At the HSE06 level, the point defect As_Se in HgCu2SiSe2Te2 (space group C2) (substitution level 1/8) shows a calculated widest gap in the density of states around EF of 0.626 eV and a calculated occupied-unoccupied gap of 0.000 eV.
At the r²SCAN level, the point defect Al_Ti^{×} in AlMo4W2Ti (space group R-3m) (32-atom supercell) shows a mean radial shift ⟨Δr⟩ of the defect's first neighbours (negative if inward) of 0.023 Å and a displacement d_max of the most displaced host atom of 0.035 Å.
At the GGA-PBEsol level, SnPb3S3Se (space group R3m) shows a modulus of rigidity (Hill average) of 32.40 GPa, a Hill-averaged Young's modulus of 81.95 GPa, a stiffness matrix element C11 of 99.10 GPa, a stiffness matrix element C12 of 29.83 GPa, a stiffness matrix element C13 of 45.18 GPa and a stiffness matrix element C33 of 83.51 GPa.
According to HISS, FeMnB2(0 1 0) surface (space group Amm2) (thickness t = 5.8 Å) (remark: doubtful: it includes the strain energy of another functional's geometry) has a specific surface energy of 2.78 J/m2.
According to GGA-PBEsol, CoRuZrSc(1 1 0) surface (space group F-43m) (thickness t = 4.5 Å) has a DOS within ~0.2 eV of EF of 0.789 states/eV per atom.
According to GGA-PBEsol, HgP2(11-20) surface (space group Cm) (thickness t = 8.3 Å) has a specific surface energy of 0.61 J/m2.
According to PBEsol+DMFT, the point defect Cu_Al (next to 3 C) in Al6C3N2 (space group R-3m) (16.7% Cu-doped) has a maximum long-time d-shell magnetic moment in the paramagnetic phase of 0.014 μ_B and a max. d-shell μ_inst of 0.599 μ_B.
According to r²SCAN, LiCsI2 (space group Immm) has an a-axis lattice constant of 4.741 Å, a b of 8.317 Å, a unit-cell edge length c of 17.45 Å, a volumetric mass density of 3.800 g/cc, an average nearest-neighbour interatomic distance of 3.047 Å and a minimum interatomic distance of 2.741 Å.
According to MS-PBEl, orthorhombic CuGeO3 (space group Pmma) (remark: not the ground state) has a largest on-site spin moment of 0.017 μ_B.
At the rev-vdW-DF2 level, Ti2NbTe6 (space group C2/m) shows a calculated band gap of 0.00 eV.
According to GGA-PBEsol, AlGa2N2As(1 0 0) surface (space group Imm2) (thickness t = 6.8 Å) has a vacuum work function of 3.99 eV.
At the PBEsol+DMFT level, L12 CrNi3 (space group Pm-3m) shows a maximum long-time d-shell magnetic moment in the paramagnetic phase of 2.712 μ_B and a max. d-shell μ_inst of 3.208 μ_B.
According to r²SCAN+SOC, the point defect Au_Pt^{×} (next to 2 Au and 10 Pt) in AuPt8 (space group I4/mmm) (27-atom supercell, Pt-rich conditions) (remark: doubtful: it includes the strain energy of another functional's geometry) has an energy of formation of -0.16 eV.
At the r²SCAN level, the point defect La_i^{×} in AgNiLa2 (space group P2_1/m) (32-atom supercell) shows a displacement d_max of the most displaced host atom of 0.544 Å.
At the SOGGA level, AgLiSb2O4 (space group Pm) shows a Debye characteristic temperature from elastic data of 219.9 K.
At the HSE06 level, the point defect V_Mo^{×} (next to 7 Mo and 7 Nb) in Mo4Nb3 (space group R3m) (28-atom supercell) shows a DOS within ~0.4 eV of EF of 0.640 states/eV per atom.